DFT results

formula	space group	theory	remark	top zone-centre optical mode [cm^-1]
Hf4GePN2	P-6m2, no. 187	PET-MAD-S 1.6 (machine-learned potential)	without LO-TO splitting	494
TiNbMo4Ru2	R-3m, no. 166	DFT (PBEsol)	without LO-TO splitting	264
Ti4FeNi	P4/mmm	EAM (force field)	without LO-TO splitting	285
FePd2Ni6	C2/m, no. 12	DFT (PBEsol)	without LO-TO splitting	272
LaRhAgGa2	P4/nmm, no. 129	DFT (PBEsol)	without LO-TO splitting	253
ZrPtGe	P63mc, no. 186	DFT (PBEsol)	without LO-TO splitting	231
Nb3Ir4Zn	P4/mmm, no. 123	DFT (PBEsol)	without LO-TO splitting	236
ordered Ga0.6Al0.4P0.8Sb0.2	R3m, no. 160	DFT (PBEsol)	without LO-TO splitting	436
Ta4W5	I4/mmm, no. 139	DFT (PBEsol)	without LO-TO splitting	202
ordered AlP0.4As0.4Sb0.2	Cm, no. 8	PET-OMAD-S (machine-learned potential)	without LO-TO splitting	419
AgAuTe	C2/m, no. 12	PET-OMat-S (machine-learned potential)	doubtful: it relaxed to a cell whose proportions differ from the given one's by over 8%; without LO-TO splitting	178
CaY2Au3	P4/mmm	DFT (PBEsol)	without LO-TO splitting	187
BaCoGe	P4/nmm, no. 129	PET-OMat-S (machine-learned potential)	without LO-TO splitting	270
IrCo4	I4/m, no. 87	PET-OMat-S (machine-learned potential)	without LO-TO splitting	227
Pb7S3Se4	C2/m	PET-OMAD-S (machine-learned potential)	without LO-TO splitting	195
Y6In2C	Fm-3m, no. 225	MACE-MPA-0 (machine-learned potential)	without LO-TO splitting	394
Ta8Au	I4/mmm, no. 139	DFT (PBEsol)	without LO-TO splitting	181
CdZnGe2O6	C2/c	DFT (PBEsol)	without LO-TO splitting	836
Hf2Ti2BiSb	I4mm, no. 107	DFT (PBEsol)	without LO-TO splitting	301
MgW4Ir5	P4/mmm, no. 123	DFT (PBEsol)	without LO-TO splitting	304
CaPd2In7	I4/mmm, no. 139	PET-OMat-S (machine-learned potential)	without LO-TO splitting	187
HfZr2Rh3	Immm, no. 71	DFT (PBEsol)	without LO-TO splitting	194
ZrSnS4	P21, no. 4	DFT (PBEsol)	without LO-TO splitting	371
ordered In0.5Al0.5Se	Cc, no. 9	DFT (PBEsol)	without LO-TO splitting	368
Ca2MgS3	Immm, no. 71	DFT (PBEsol)	without LO-TO splitting	279
Ti2CSb	R-3m, no. 166	DFT (PBEsol)	without LO-TO splitting	629
BaZnIn	C2/m, no. 12	PET-OMat-S (machine-learned potential)	doubtful: it relaxed to a cell whose proportions differ from the given one's by over 8%; without LO-TO splitting	135
Na4GaI5	C2/m, no. 12	DFT (PBEsol)	without LO-TO splitting	151
LaIr2GeSi	I4mm, no. 107	DFT (PBEsol)	without LO-TO splitting	379
ordered AlAs0.5Sb0.5	Pmc21, no. 26	optB88-vdW	without LO-TO splitting	339
Au5Ag6Sn	Immm, no. 71	DFT (PBEsol)	without LO-TO splitting	159
CsMgTlCl6	P312, no. 149	DFT (PBEsol)	without LO-TO splitting	289